HSE06 hybrid DFT predicts that the (103) surface plane of CaBa2O2F2 in I4/mmm, No. 139 (outermost layer half a layer of O, subsurface F, from the bulk band edges) has a conduction band minimum below the vacuum level of 0.32 eV. r2SCAN meta-GGA gives the (001) surface plane of InPd2Ca5 in I4/mcm, No. 140 (outermost layer half a layer of In, subsurface 2 Ca) a surface relaxation Δz of the outer In atoms (relative to the slab center, outward positive) of -0.28 Å. HSE06 hybrid DFT predicts that substitutional chromium on the aluminum site in brownmillerite dicalcium aluminate (4a site at (0, 0, 0.49)) has a (+/0) level relative to the valence band maximum of 1.08 eV, a (+/0) level's depth below the conduction band minimum of 4.27 eV, a (0/-) level relative to the valence band maximum of 4.24 eV and a (0/-) level's depth below the conduction band minimum of 1.11 eV. r2SCAN meta-GGA predicts that Bi and Y on each other's sites in BiYO4 in C2/c, No. 15 (charge: 0) has an antisite pair formation energy (nearby sites) of 1.32 eV. HSE06 hybrid DFT predicts that the (10-1) surface plane of Sr2BN2I in P21/m, No. 11 (outermost layer 2 I, subsurface Sr, from the bulk band edges) has a conduction band minimum below the vacuum level of 2.23 eV. PBE0 gives Al on Hf's site next to Ta on Hf's site in HfO2 in Pca21 (remark: some electrons of Al_Hf–Ta_Hf(-6) may be the host's own; Al_Hf–Ta_Hf(-6) may not be converged; some electrons of Al_Hf–Ta_Hf(-8) may be the host's own; Al_Hf–Ta_Hf(-8) may not be converged) a (6-/8-) level relative to the valence band maximum of 6.34 eV. r2SCAN+rVV10 gives the (101) surface of Mg2CdSe3 in Cc (ending in Mg2CdSe3 over Mg2CdSe3, from the bulk band edges) an ionization potential of 6.40 eV. r2SCAN meta-GGA gives the (110) surface plane of CoFe7 in Im-3m, No. 229 (outermost layer Fe3Co, subsurface 4 Fe) an electron work function of 4.92 eV. HSE06 hybrid DFT predicts that the (010) surface plane of BiAg5O4 in P21/c, No. 14 (outermost layer half a layer of Ag, subsurface O, from the bulk band edges) has a conduction band minimum below the vacuum level of 2.63 eV. r2SCAN+rVV10 gives the (100) surface plane of BaGe2S5 in Fd-3m, No. 227 (outermost layer S, subsurface 2 S (out of Ge2S2), half a layer of Ba, 2 Ge (out of Ge2S2) and 4 S, from the bulk band edges) a conduction band minimum below the vacuum level of 4.38 eV. HSE06 hybrid DFT predicts that the (21-34) surface plane of Y6TeO12 in R-3, No. 148 (outermost layer Y2O3, subsurface Y2TeO6, from the bulk band edges) has an ionization potential of 6.36 eV. HSE06 hybrid DFT predicts that the (11-20) surface plane of barium hexafluorogermanate in R-3, No. 148 (outermost layer F, subsurface F and F, from the bulk band edges) has a conduction band minimum below the vacuum level of 2.18 eV. r2SCAN with HSE06 band edges predicts that substitutional nitrogen on the sulfur site in InZn3AgS5 in P1, No. 1 (under growth conditions most conducive to the defect, on the 1a site at (0.86, 0.13, 0.4)) has a defect formation energy at mid-gap of 3.07 eV. HSE06 hybrid DFT gives the (100) surface of HgCd3Se4 in P-43m (ending in Hg (out of HgCd) over 2 Se, from the bulk band edges) an ionization potential of 5.96 eV. r2SCAN meta-GGA predicts that the (111) surface plane of filled skutterudite Fe4LaSb12 (outermost layer 3 Sb, subsurface LaSb6) has an electron work function of 4.41 eV. r2SCAN meta-GGA predicts that the (100) surface of half-Heusler MgCuSb in F-43m (ending in half a plane of Cu over MgSb) has an isotropic part of the surface stress tensor (positive for tension) of -0.2 N/m.